DFT results

- NbW [Fd-3m], -3% uniaxial strain along [001]: MVS density of states within about 0.2 eV of the Fermi energy 0.645 states/eV per atom, Fermi-surface average of v_F 7.125 10⁵ m/s